First-principles data

Compound & Case & Method & Remark & Result \\
\hline
vertically stacked bilayer of SnSSe over HfSe$_2$ (SnSSe ordered Se-Sn-S from below) in AbC AbC stacking & registry given bottom first, anions in caps, strained to a shared lattice constant a & optB86b-vdW & not checked against measurements & Δφ (electrostatic potential in vacuum, above minus below) -362.7 mV; ω$_{shear}$ (rigid layers) 15.5 cm⁻¹; layer-breathing mode (LBM) frequency for rigid layers 29.1 cm⁻¹ \\
bilayer of HfSSe (Se-Hf-S from the bottom) on SnS$_2$ in AbC BaC stacking & registry given bottom first, anions in caps, strained to a shared lattice constant a & rev-vdW-DF2 & not checked against measurements & Δφ (electrostatic potential in vacuum, above minus below) 4.3 mV; ω$_{shear}$ (rigid layers) 17.0 cm⁻¹; layer-breathing mode (LBM) frequency for rigid layers 31.5 cm⁻¹ \\
a parallel bilayer of GaSe in AbbA BccB stacking & at +2% biaxial strain, sites lettered from the bottom, anions in capitals & rev-vdW-DF2 in Quantum ESPRESSO on VASP's geometries & not checked against measurements & Δφ (electrostatic potential in vacuum, above minus below) -21.0 mV \\